Calculated properties

Q: What does r2SCAN give for Ba2ThPoO6 (#148)?
A: The NN Po–O separation is 2.26 Å, the NN Th–O separation is 2.30 Å and the NN Ba–O separation is 2.68 Å.